Simulation summary

Sc-Ir-Cu compound ScIrCu [Imma]; r²SCAN; bulk modulus B 178 GPa
Zr$_{3}$AlC (zirconium aluminum carbide) [Cmcm]; r²SCAN; theoretical bandgap energy 0.00 eV